Simulation summary

With optB88-vdW, we obtain for CsFe2Sb2 (cesium iron antimonide) (I4/mmm, no. 139) a magnetic moment of 0.74 μB per atom.
Calculations on CdHg2Zn2Se5 (R3m) with Stillinger-Weber (force field) yield an elastic constant C44 of 20.10 GPa, a polycrystalline Poisson's ratio ν (Hill average) of 0.314, a polycrystalline P-wave velocity of 3.685 km/s, a transverse elastic wave velocity in the polycrystal of 1.917 km/s and a θD^el of 216.4 K.
Calculations on CO2 (P4_2/mnm, no. 136) (6 GPa) with mTASK yield a calculated VBM–CBM gap of 8.78 eV.
With MACE-MPA-0 (machine-learned potential), we obtain for Co7Ni2 (P-31m) a softest optical mode frequency at q = 0 (negative if unstable) of 116.9 1/cm.